DFT results

Compound  System  Method  Remark  Result
the reaction cyclo[C(CH2)CHCHCHCH]* → cyclo[C(CH)CHCHCHCH]* + H* on Ir(100)  -  harmonic transition-state theory on rev-vdW-DF2  this method missed its lab check on barriers  log10 kf(200 °C) in s⁻¹ 6.2; log10 kf(300 °C) in s⁻¹ 7.4; log10 kf(400 °C) in s⁻¹ 8.2; common logarithm of the rate constant of the back reaction in s⁻¹ per site, at 300 °C and unit coverages 7.0; log₁₀ of the surface reaction probability per collision from the gas phase at 300 °C 0.0
reaction Al(C2H5)3* → Al(C2H5)2* + C2H5* on Al/Sc-terminated Al3Sc(111) precovered with 2.5 acac per nm²  2.03 nm² cell, acac: acetylacetonate  harmonic transition-state theory on RPBE//rev-vdW-DF2  the layer rearranges into a higher form than its reference, and a lower one may exist; may be too fast, as any rise to the separated fragments isn't counted; the reactant is unbound in this method, so this means little  log10 kf(200 °C) in s⁻¹ 1.7; log10 kf(300 °C) in s⁻¹ 3.6; log10 kf(400 °C) in s⁻¹ 4.9
reaction Al(CH3CH(CH2)CH3)3I* → Al(CH3CH(CH2)CH3)2I* + CH3CH(CH2)CH3* on Al/Cu-terminated η2-CuAl(001) (axes b < c < a)  -  harmonic transition-state theory on r2SCAN+rVV10//rev-vdW-DF2  the same calculation in rev-vdW-DF2 missed its lab check on barriers; no saddle was found on the path  log10 kf(200 °C) in s⁻¹ 7.0; log10 kf(300 °C) in s⁻¹ 8.3; log10 kf(400 °C) in s⁻¹ 9.2; common logarithm of the rate constant of the back reaction in s⁻¹ per site, at 300 °C and unit coverages 0.4
reaction Al(CH3CH(CH2)CH3)2(iPr-amd)* → Al(CH3CH(CH2)CH3)(iPr-amd)* + CH3CH(CH2)CH3* on Al/Cu-terminated θ-CuAl2(101)  iPr-amd: N,N'-diisopropylacetamidinate  harmonic transition-state theory on r2SCAN+rVV10//rev-vdW-DF2  the same calculation in rev-vdW-DF2 missed its lab check on barriers  log10 kf(200 °C) in s⁻¹ 8.6; log10 kf(300 °C) in s⁻¹ 9.2; log10 kf(400 °C) in s⁻¹ 9.7; common logarithm of the rate constant of the back reaction in s⁻¹ per site, at 300 °C and unit coverages -0.4; log₁₀ of the surface reaction probability per collision from the gas phase at 300 °C -0.8
the reaction SiI2OCH(CH3)2* → CH3CH(CH3)O* + SiI2* on Si/Ti-terminated Ti5Si3(0001)  -  harmonic transition-state theory on rev-vdW-DF2  this method missed its lab check on barriers; the program warned about an electronic state; the saddle has no imaginary mode on a rigid slab  log10 kf(200 °C) in s⁻¹ 2.8; log10 kf(300 °C) in s⁻¹ 4.6; log10 kf(400 °C) in s⁻¹ 5.9; common logarithm of the rate constant of the back reaction in s⁻¹ per site, at 300 °C and unit coverages -6.1
decomposition of chemisorbed or physisorbed RuH(PF3)2 to surface-bound Ru(PF3)2 and H on Al/Ru-terminated RuAl(110)  -  harmonic transition-state theory on rev-vdW-DF2  this method missed its lab check on barriers; the saddle has no imaginary mode on a rigid slab  log10 kf(200 °C) in s⁻¹ 12.6; log10 kf(300 °C) in s⁻¹ 12.6; log10 kf(400 °C) in s⁻¹ 12.6
elementary step Al(acac)(CH3)* → Al(acac)* + CH3* on a Ru(10-11) slab  acac: acetylacetonate  harmonic transition-state theory on optB88-vdW//rev-vdW-DF2  the same calculation in rev-vdW-DF2 missed its lab check on barriers  log10 kf(200 °C) in s⁻¹ 3.8; log10 kf(300 °C) in s⁻¹ 5.4; log10 kf(400 °C) in s⁻¹ 6.6; common logarithm of the rate constant of the back reaction in s⁻¹ per site, at 300 °C and unit coverages 7.0
*MoF6 → *MoF5 + *F on Mo(321) predosed with fluorine to 10.8 atoms nm⁻²  surface cell area 1.11 nm²  harmonic transition-state theory on optB88-vdW//rev-vdW-DF2  the same calculation in rev-vdW-DF2 missed its lab check on clean surfaces' barriers; it may split as it lands; may be too fast, as any rise to the separated fragments isn't counted  log10 kf(200 °C) in s⁻¹ 9.8; log10 kf(300 °C) in s⁻¹ 10.2; log10 kf(400 °C) in s⁻¹ 10.5
reaction RuCl2(CO)3* → RuCl2(CO)2* + CO* on Ru/Si-terminated CsCl-type RuSi(110) precovered with 10.3 H per nm²  surface cell area 0.97 nm²  harmonic transition-state theory on optB88-vdW//rev-vdW-DF2  the same calculation in rev-vdW-DF2 missed its lab check on clean surfaces' barriers; may be too fast, as any rise to the separated fragments isn't counted  log10 kf(200 °C) in s⁻¹ 8.6; log10 kf(300 °C) in s⁻¹ 9.3; log10 kf(400 °C) in s⁻¹ 9.8; log₁₀ of the reaction probability per gas-surface collision at 300 °C, without blocking by the layer 0.0
H-transfer step from adsorbed CH3CH2I to the Co(0001) surface, CH3CH2I* → CH2CH2I* + H*  -  harmonic transition-state theory on rev-vdW-DF2  this method missed its lab check on barriers; the path may rise further; only an estimate, as no saddle converged; a reactant or product has no intact minimum; further bonds break past the saddle  log10 kf(200 °C) in s⁻¹ 9.7; log10 kf(300 °C) in s⁻¹ 10.1; log10 kf(400 °C) in s⁻¹ 10.4; log₁₀ of the surface reaction probability per collision from the gas phase at 300 °C 0.0
the reaction Al(N(CH3)2)(EtCp)* → Al(EtCp)* + N(CH3)2* on Al-terminated Ni2Al3(10-11)  -  harmonic transition-state theory on optB88-vdW//rev-vdW-DF2  the same calculation in rev-vdW-DF2 missed its lab check on barriers  log10 kf(200 °C) in s⁻¹ 5.6; log10 kf(300 °C) in s⁻¹ 6.9; log10 kf(400 °C) in s⁻¹ 7.9; common logarithm of the rate constant of the back reaction in s⁻¹ per site, at 300 °C and unit coverages 6.1
the reaction MoH2Cp2* → MoH2(Cp)* + (Cp)* on Si-terminated tetragonal MoSi2(112) precovered with 6.1 Cl per nm²  1.65 nm² cell  harmonic transition-state theory on rev-vdW-DF2  this method missed its lab check on clean surfaces' barriers; the surface itself rearranges; includes a transfer of charge that depends on the cell, and is probably overstated; the layer rearranges into a higher form than its reference, and a lower one may exist; the search may have missed a lower arrangement of the layer; may include a further rebuilding of the surface; DFT didn't follow the whole path; may be too fast, as any rise to the separated fragments isn't counted  log10 kf(200 °C) in s⁻¹ -16.0; log10 kf(300 °C) in s⁻¹ -11.0; log10 kf(400 °C) in s⁻¹ -7.5
AlH2I(ads) → AlHI(ads) + H(ads) on Al-terminated D023-ZrAl3(110)  -  harmonic transition-state theory on rev-vdW-DF2  this method missed its lab check on barriers  log10 kf(200 °C) in s⁻¹ 9.8; log10 kf(300 °C) in s⁻¹ 10.5; log10 kf(400 °C) in s⁻¹ 11.0; common logarithm of the rate constant of the back reaction in s⁻¹ per site, at 300 °C and unit coverages 11.7; log₁₀ of the surface reaction probability per collision from the gas phase at 300 °C 0.0
reaction ScBr3* + Si* → ScBr2* + SiBr* on Sc/Si-terminated ScSi(010) (axes c < a < b)  -  harmonic transition-state theory on optB88-vdW//rev-vdW-DF2  the same calculation in rev-vdW-DF2 missed its lab check on barriers  log10 of the forward reaction rate per site in s⁻¹ at unit coverages and 200 °C -5.4; log10 of the forward reaction rate per site in s⁻¹ at unit coverages and 300 °C -2.2; log10 of the forward reaction rate per site in s⁻¹ at unit coverages and 400 °C 0.1
fragmentation of adsorbed Si2Cl6 into adsorbed SiCl2SiCl3 and one chlorine adatom on the Si-terminated (111) face of C54 TiSi2 precovered with iodine at an areal density of 5.1 atoms/nm²  surface cell area 1.36 nm²  harmonic transition-state theory on rev-vdW-DF2  this method missed its lab check on clean surfaces' barriers; the layer rearranges into a higher form than its reference, and a lower one may exist; only an estimate, as no saddle converged; may be too fast, as any rise to the separated fragments isn't counted  log10 kf(200 °C) in s⁻¹ -12.7; log10 kf(300 °C) in s⁻¹ -8.4; log10 kf(400 °C) in s⁻¹ -5.3; log₁₀ of the reaction probability per gas-surface collision at 300 °C, without blocking by the layer -21.4
the reaction Ni(dmap)2* → Ni(CH3N(CH3)CH2C(CH3)O)(dmap)* + H* on Al/Ni-terminated NiAl(110) precovered with 1.8 CH3CH(CH2)CH3 per nm²  1.64 nm² cell, dmap: 1-dimethylamino-2-propoxide  harmonic transition-state theory on RPBE//rev-vdW-DF2  the barrier may be far too high, as the path may not begin at the reactant's lowest pose; may be too fast, as any rise to the separated fragments isn't counted  log10 kf(200 °C) in s⁻¹ -4.4; log10 kf(300 °C) in s⁻¹ -1.3; log10 kf(400 °C) in s⁻¹ 0.8
H-transfer step from adsorbed CHCCH(O)CHCCH to the Rh(100) surface, CHCCH(O)CHCCH* → CHCCHCH(O)CC* + H*  -  harmonic transition-state theory on RPBE//rev-vdW-DF2  -  log10 kf(200 °C) in s⁻¹ 4.4; log10 kf(300 °C) in s⁻¹ 6.0; log10 kf(400 °C) in s⁻¹ 7.1; common logarithm of the rate constant of the back reaction in s⁻¹ per site, at 300 °C and unit coverages 7.1
reaction Hf(MeCp)2(CH3)* → Hf(MeCp)2* + CH3* on Hf/N-terminated HfN(100)  -  harmonic transition-state theory on RPBE//rev-vdW-DF2  -  log10 kf(200 °C) in s⁻¹ 8.0; log10 kf(300 °C) in s⁻¹ 9.0; log10 kf(400 °C) in s⁻¹ 9.6; common logarithm of the rate constant of the back reaction in s⁻¹ per site, at 300 °C and unit coverages 1.6
*Si3H8 decomposition to *SiH3SiH2 + *SiH3 over the Si-terminated (10-12) facet of TaSi2 already covered by 7.9 Br adatoms per nm²  surface cell area 1.53 nm²  harmonic transition-state theory on rev-vdW-DF2  this method missed its lab check on clean surfaces' barriers; the surface itself rearranges; an adsorbed state may be short-lived; it may split as it lands; the layer has a lower arrangement that the search missed; the layer rearranges into a higher form than its reference, and a lower one may exist; may include a further rebuilding of the surface; only an estimate, as no saddle converged  log10 kf(200 °C) in s⁻¹ -17.6; log10 kf(300 °C) in s⁻¹ -12.7; log10 kf(400 °C) in s⁻¹ -9.3
the reaction SiH3N(CH3)2* → N(CH3)2* + SiH3* on Si-terminated NbSi2(10-12) precovered with 3.9 CH3O per nm²  1.53 nm² cell  harmonic transition-state theory on r2SCAN+rVV10//rev-vdW-DF2  the same calculation in rev-vdW-DF2 missed its lab check on clean surfaces' barriers; an adsorbed state may be short-lived; only an estimate, as no saddle converged; may be too fast, as any rise to the separated fragments isn't counted; further bonds break past the saddle  log10 kf(200 °C) in s⁻¹ 12.9; log10 kf(300 °C) in s⁻¹ 12.9; log10 kf(400 °C) in s⁻¹ 12.9
decomposition of surface-bound SiCl4 to surface-bound SiCl3 and Cl on Si-terminated MnP-type RhSi(011) (b < a < c) bearing a Rh precoverage of 20.2 per nm²  surface cell area 1.58 nm²  harmonic transition-state theory on rev-vdW-DF2  this method missed its lab check on clean surfaces' barriers; the saddle is mainly another motion than the bond's breaking; may be too fast, as any rise to the separated fragments isn't counted  log10 kf(200 °C) in s⁻¹ 11.2; log10 kf(300 °C) in s⁻¹ 11.4; log10 kf(400 °C) in s⁻¹ 11.6; log₁₀ of the surface reaction probability per collision from the gas phase at 300 °C 0.0
reaction SiHCl3* → SiCl3* + H* on Ni-terminated δ-Ni2Si(100) (axes b < a < c) precovered with 5.7 Cl per nm²  surface cell area 1.05 nm²  harmonic transition-state theory on RPBE//rev-vdW-DF2  may be too fast, as any rise to the separated fragments isn't counted; the reactant is unbound in this method, so this means little  log10 kf(200 °C) in s⁻¹ 10.8; log10 kf(300 °C) in s⁻¹ 11.2; log10 kf(400 °C) in s⁻¹ 11.5
CoSi2(110), Co/Si-terminated: cyclo[CH(SiI3)CHCHCHCH]* → cyclo[CH(SiI2)CHCHCHCH]* + I*  -  harmonic transition-state theory on RPBE//rev-vdW-DF2  DFT didn't follow the whole path  log10 kf(200 °C) in s⁻¹ 5.2; log10 kf(300 °C) in s⁻¹ 6.6; log10 kf(400 °C) in s⁻¹ 7.6; common logarithm of the rate constant of the back reaction in s⁻¹ per site, at 300 °C and unit coverages -1.5; log₁₀ of the surface reaction probability per collision from the gas phase at 300 °C -15.0
the reaction HCl* → Cl* + H* on Si-terminated IrSi(011) (axes b < a < c) precovered with 10.2 P per nm²  1.57 nm² cell  harmonic transition-state theory on rev-vdW-DF2  this method missed its lab check on clean surfaces' barriers; the surface itself rearranges  log10 kf(200 °C) in s⁻¹ 7.4; log10 kf(300 °C) in s⁻¹ 8.2; log10 kf(400 °C) in s⁻¹ 8.8; log₁₀ of the surface reaction probability per collision from the gas phase at 300 °C -4.0